the GaP(100)/La4Ti3O12(10-14) heterointerface was studied in r2SCAN+rVV10 with HSE06 band edges, where its hole barrier from GaP into La4Ti3O12 equals 2.38 eV and its electron barrier from La4Ti3O12 into GaP equals 0.0997 eV.

the cubic ZrO2(110)/SrV2O6(001) heterointerface, lattice match 2 was studied in r2SCAN+rVV10 with HSE06 band edges, where its hole barrier from ZrO2 into SrV2O6 equals 0.724 eV and its electron barrier from SrV2O6 into ZrO2 equals 1.51 eV.

Within r2SCAN+rVV10 with HSE06 band edges, the SrSiO3(10-1)/SbI3(0001) heterointerface is found to have a hole barrier from SrSiO3 into SbI3 of -2.39 eV and an electron barrier from SbI3 into SrSiO3 of 1.88 eV.

I-42d SiO2(110) on C2/c Nb2O5(111) was studied in r2SCAN+rVV10 with HSE06 band edges, where its hole barrier from SiO2 into Nb2O5 equals -0.778 eV and its electron barrier from Nb2O5 into SiO2 equals 2.94 eV.

the ScNbO4(010)/BaSb2O6(10-11) heterointerface was studied in r2SCAN+rVV10 with HSE06 band edges, where its hole barrier from ScNbO4 into BaSb2O6 equals 0.161 eV and its electron barrier from BaSb2O6 into ScNbO4 equals 0.432 eV.

the Bi2TeO6(010)/Si(100) heterointerface was studied in r2SCAN+rVV10 with HSE06 band edges, where its hole barrier from Bi2TeO6 into Si equals -1.77 eV and its electron barrier from Si into Bi2TeO6 equals 0.0826 eV.

the Cs2O(0001)/GaAs(111)B heterointerface was studied in r2SCAN+rVV10 with HSE06 band edges, where its hole barrier from Cs2O into GaAs equals -0.177 eV and its electron barrier from GaAs into Cs2O equals 0.784 eV.

the CaF2(110)/monoclinic Al2O3(100) heterointerface was studied in r2SCAN+rVV10 with HSE06 band edges, where its hole barrier from CaF2 into Al2O3 equals -2.63 eV and its electron barrier from Al2O3 into CaF2 equals 0.223 eV.